r²SCAN+rVV10//rev-vdW-DF2 gives AlH3Cl(ads) → AlH2Cl(ads) + H(ads) on RuAl(110) with mixed Al/Ru termination (remark: this method puts whole depositions too far uphill; the slab's lower magnetic state isn't used) a ΔE of reaction with adsorbates at infinite separation of -1.14 eV.

BEEF-vdW on rev-vdW-DF2 geometries gives an ordered monolayer of the alkyne C20H38 (R-C≡CH → RCC* + ½ H2, R = octadecyl) on pristine (110) facet of Ta (4.35 molecules per nm², 1 per cell) (remark: not checked against measurements) an average reaction energy per adsorbate (uncoated surface and gas as reference, negative = favourable) of -4.86 eV and a work function Φ of the uncoated substrate of 5.01 eV.

r²SCAN+rVV10 gives the band of the symmetric Mo-F stretch of F bonded to three Mo (3 modes per cell) at the reacting site after the step WF4* → WF3* + F* (earlier: WF6 dissociates at its bond to F, then the fragment gives F to the face) on pristine Mo(110) slab (1.1 nm² cell) (remark: such values missed their lab check in r2SCAN+rVV10; the product may have lower forms) a harmonic vibrational frequency (intensity-weighted average) of 428 cm^-1.

PBEsol on r²SCAN geometries predicts that vanadium replacing Ta in tantalum nitride [P-62m] (the lowest of the inequivalent sites, rich limits set by the pure elements or spontaneous vacancies, ignoring other compounds) (remark: not checked against measurements; may not be converged with the cell's size) has a solution energy of V under Ta-rich conditions, relative to bulk V of 0.41 eV and a solution energy of V under N-rich conditions, relative to bulk V of -2.28 eV.

rev-vdW-DF2 gives the band of the antisymmetric deformation of CH3 bonded to Al (2 modes per cell) at the reacting site before the step Cl* + AlMe2* → AlMe2Cl (earlier: AlMe2Cl monomer dissociates at its bond to Cl) on pristine Ir(111) slab (1.0 nm² cell) (remark: not checked against measurements) a per-cell infrared absorption intensity for light polarized normal to the surface of 0.1 km/mol.

r²SCAN + T-matrix gives Nb replacing Ga in gallium nitride (charge +1, 1 unpaired electron) (remark: not checked against measurements; the defect's scattering is probably a little low; a charged defect's resonance can depend on the cell's size; leaves out scattering by the defect's spin or reorientation) a frequency of the lowest phonon-scattering resonance, sharp or broad, determined from scattering phase shifts of 2.4 THz.

PBE0-D3(BJ)//ωB97X-D3(BJ) predicts that the gas-phase ligand exchange Rh(EtCp)(chd) + AlCl3 → Rh(chd)Cl + Al(EtCp)Cl2 (chd: 1,3-cyclohexadiene) (remark: not checked against measurements) has a ΔH_TS (298 K, singlet, step 1 of 2, vs. separated reactants) of -24.6 kJ/mol.

transition-state theory on r²SCAN+rVV10 with PBEsol's prefactor predicts that an individual Nb adatom at the Ru(0001) B-step with triangular microfacets (remark: this method missed its lab check on barriers; the slab's magnetism may be an artefact; the prefactor is assumed, and may be tenfold off) has an interlayer mass-transport rate per path, exchange mechanism, downward, at 25 °C of 9900 s⁻¹, an interlayer mass-transport rate per path, exchange mechanism, downward, at 100 °C of 500000 s⁻¹, an interlayer mass-transport rate per path, exchange mechanism, downward, at 250 °C of 4.4e+07 s⁻¹ and an interlayer mass-transport rate per path, exchange mechanism, downward, at 400 °C of 5.2e+08 s⁻¹.

HSE06//r²SCAN+rVV10 predicts that reconstructed α-cristobalite SiO2(101) bearing NH2, after adsorption of 0.6 HCl/nm² (1.63 nm² cell) (remark: the surface is metastable, as it has a lower form) has a valence band maximum of the slab's upper half relative to vacuum of -6.68 eV and a conduction band minimum of the slab's upper half relative to vacuum of -1.21 eV.

B3LYP-D4/C-PCM gives the second Si–N cleavage intermediate of Si(NH2)3-NH2 (SiN_x cluster model) in water with HF2⁻ as the attacking species (no further explicit waters, etchant at 1 mol/L, associative path; at this point: adduct) a silicon–nitrogen separation along the bond to the leaving group of 1.987 Å, a Si-F bond length (entering group) of 1.739 Å and a ∠(new bond, bond to LG) of 180 °.

hybrid DFT (HSE06) gives a pair made of F replacing C and a C-on-Si antisite in 4H-silicon carbide [P6_3mc] (on the hexagonal site of Si and the quasi-cubic site of C, net spin 0 μB at charge +3 and 1 μB at charge +2, in a metastable form at charge +3) (remark: such energies were too low in their lab check) a vertical PL energy, conduction band electron captured by the defect at q = +3 of 1.93 eV, a vertical excitation energy from the defect level to the CBM, initial charge state +2 of 2.62 eV, a vertical luminescence energy for valence-band hole capture, initial defect charge +2 of 0.52 eV and a vertical valence-band-to-defect transition energy, initial charge +3 of 1.21 eV.

r²SCAN on HSE06 geometries gives a pair made of an O interstitial and Zr replacing Hf in o-hafnia [Pca2_1] (charge +1, spin 1/2, about C1 symmetry, nucleus: O with 1 O at 1.31 Å, 1 Zr at 2.16 Å and 2 Hf at 2.19 to 2.84 Å, part of the defect, 1.31 Å from the atom with the most spin) (remark: this charge is never the stable one; the electron may be partly the host's own; in a test radical the isotropic part was over 25% off the all-electron value) a ¹⁷O Fermi contact term of -41.2 MHz and a uniaxial hyperfine constant b of the oxygen-17 nucleus (A∥ = a + 2b) of -57.7 MHz.

LAK on r²SCAN geometries gives an H atom (neighbours Zn at 1.67 Å (which has 3 O), Zn at 1.68 Å (3 O); nearest O at 2.59 and 2.68 Å) at an O vacancy with one H 2.1 Å away (charge 0; as H on metal; the missing O was bonded to 1 Ga and 3 Zn; the metals nearest to the vacant site are Ga at 1.7 Å, Zn at 2.1 Å, Zn at 2.4 Å, Zn at 2.4 Å and Zn at 3.3 Å) in amorphous oxide of Ga and Zn in the atomic ratio 1:2 (remark: a learned potential made the glass; it may ionize in a larger cell; this form is never the stable one in HSE06) a s-orbital spin population in the atom's PAW sphere of 0.004 electrons.

HSE06 on r²SCAN+rVV10 geometries gives monoclinic (P21/c) Hf0.5Zr0.5O2 with La on 12.5% of the cation sites and W on 6.25% of the cation sites (stress-free, one quasi-random Hf13Zr13La4W2O64 cell) (remark: not checked against measurements; the monoclinic phase is strongly distorted) a theoretical bandgap (counting any defect levels) of 4.09 eV.

rev-vdW-DF2//r²SCAN+rVV10 gives the ligand transfer O* + SO2Cl2 → O-SO2Cl* + Cl*, which hands Cl to a top Al atom (originally bonded to 3 O) on unmodified α-Al2O3(0001) surface (1.37 nm² cell) (remark: not checked against measurements; includes a rearrangement of the surface) a reaction energy relative to the separated reactants of -2.44 eV.

ωB97M(2) with measured sublimation enthalpies and rev-vdW-DF2's formation energy of the solid predicts that the reaction TiI4(g) + 7/3 SiH3CH3(g) → TiSi(s) + 4/3 SiI3CH3(g) + 3 H2(g) + CH4(g) (remark: the same calculation in ωB97M-V missed its lab check) has a ΔH_rxn(298 K) of -0.67 eV.

r²SCAN on r²SCAN+rVV10 geometries predicts that an N atom (bonded to 2 C and Ti) of intact adsorbed Ti(NMe2)4 on bare β-Si3N4(0001) (coverage 0.67 per nm²) (remark: the surface is metastable, as it has a lower form; at best metastable, as a reacted form is lower) has a Bader charge on N in the ground state of -1.22 e.

HSE06 ΔSCF on r²SCAN+rVV10 geometries gives a surface Al atom (bonded to 4 N, and to Ga of the adsorbate; 1.0 Å below the adsorbate-free surface's top heavy atom) beside reacted GaEt3 (split into C4H10Ga (on Al and N) and C2H5 (on Al)) on clean AlN(10-10) surface (coverage 1.08 per nm²) (remark: its lab check passed, but had no case like this; other products may be lower) an Al 2p3/2 binding energy shift relative to the substrate peak of 0.24 eV.

DFT (r2SCAN) predicts that Sn substituting for In, with H added, near the a-HfO2/a-In2O3 interface (3.0 Å into the amorphous In2O3 from interface 1) (remark: one site in one model; includes a wider rearrangement of the stack; its depth differs with its charge; not checked against measurements) has an energy gain on capture of a free H atom (positive if bound) without change of the charge state +3 of 3.74 eV.

DFT (r2SCAN) gives cleavage on the (110) plane of CeO2 [Fm-3m] (fluorite-type structure, cut between atomic planes 1.92 Å apart, with Ce and O outermost on both sides) a bonds cut per unit area of the cleavage plane of 38.2 per nm² and a longitudinal stiffness coefficient C_nnnn along the plane normal n of 288 GPa.

DFT (r2SCAN) predicts that polar Pca2₁ Hf0.25Zr0.75O2 containing Gd on 6.25% of cation sites together with compensating O-site vacancies on 1.56% of O sites (stress-free, one quasi-random Zr23Hf7Gd2O63 cell) has a mean static relative permittivity at constant strain of 25.1, a static dielectric tensor component ε_11 at fixed strain, with 1 along the long axis a of 21.4, a static dielectric tensor component ε_22 at constant strain of 26.4 and a static dielectric constant parallel to the polarization axis c at constant strain of 27.4.

DFT (r2SCAN) predicts that a freestanding [001]-oriented nanowire, 0.49 nm in diameter, of Cu3Al [Pmmn] (with the a axis shorter than b, 7 atoms per repeat, as Al2Cu5) (remark: not checked against measurements; partly reconstructed from the ideal cut; magnetic here, unlike the bulk, perhaps spuriously) has an excess energy with respect to bulk at 0 K with metallic aluminum as the reference for surplus atoms of 1.211 eV/atom and a 0 K surface excess energy per nominal area with a metallic Al reservoir for off-stoichiometric atoms of 1.97 J/m².

rev-vdW-DF2 predicts that H2 adsorbed on the Cl-precovered (8.1 nm⁻²), Si-terminated (112) surface of tetragonal MoSi2 (1.24 nm² cell) (remark: this method missed its lab check on clean surfaces; the surface itself rearranges; the layer rearranges into a lower form than its reference; may include a further rebuilding of the surface) has an adsorption energy ΔE_ads (exothermic negative) of -0.07 eV and an adsorption energy penalty vs. the clean surface (positive = weaker binding) of 0.00 eV.

RPBE predicts that Si segregated to the coincidence interface between Cu(111) and Al-terminated wurtzite AlN(0001) (one solute atom per 0.72 nm², matched at 13:9 surface cells, rotated by 13.9°, AlN strained by -2.2% and -2.2%) (remark: the same calculation in r2SCAN missed its lab check; an idealized interface, with no sites tried inside the AlN; the conductor would break within itself first; includes a transfer of charge that parted faces wouldn't have) has a change in Griffith work of interfacial separation per solute atom (Rice-Wang, negative if embrittling), solute on the AlN fracture surface of -0.02 eV.